Simulation summary

- CuHgSeBr (space group Pmma): HSE06 calculated bandgap 1.82 eV
- TlNCl (space group Immm): r2SCAN + spin-orbit coupling magnitude of the valence-band spin splitting 0.00 meV, k-linear spin-splitting coefficient of the valence band 0.00 eV Å, conduction-band spin splitting 0.00 meV, conduction-band spin-splitting coefficient α 0.00 eV Å
- CeCr(AsO4)2 (space group P-3): r2SCAN+U electron DOS mass mde 44 m0, effective conduction band density of states (300 K) 7.3e+21 cm⁻³, CB1–CB2 separation within the CBM spin channel 0.02 eV, energy separation to the opposite-spin conduction band minimum 0.85 eV, DOS effective mass m*_DOS (holes) 38 m0, NV (300 K) 5.9e+21 cm⁻³
- V5RhPd4 (space group P4/mmm): r²SCAN average Bader volume per V atom 10.7 Å3, average Bader volume per Rh atom 17.1 Å3, average Bader volume per Pd atom 17.6 Å3
- Hf2MnGa2 (space group C2/m): r²SCAN absolute local spin moment on Hf including SOC 0.13 Bohr magnetons, absolute local spin moment on Mn including SOC 3.34 Bohr magnetons
- WPt2 (space group I4/mmm): r²SCAN closest W–Pt contact distance 2.73 Å
- VMo5Si2 (space group P-4m2): r²SCAN vanadium 3d occupation number per atom 3.9, band center ε_3d − EF of occupied V states -2.17 eV, molybdenum 4d occupation number per atom 5.3, band center ε_4d − EF of occupied Mo states -3.02 eV, silicon 3p occupation number per atom 2.9, band center ε_3p − EF of occupied Si states -4.28 eV
- Ga2Te3 (space group P21/c): r2SCAN+rVV10 energy above the convex hull 17 meV per atom, energy of cohesion 3.08 eV atom⁻¹, calculated density 5.30 g/cm^3, E_form (SOC) -0.358 eV atom⁻¹ [lab value: Ga2Te3 (F-43m): cohesive energy 3.04 eV per atom (heats of formation); Ga2Te3 (sphalerite, F-43m): density 5.75 g/cm³; Ga2Te3 (α, F-43m): formation enthalpy -239 kJ/mol, or -0.495 eV/atom]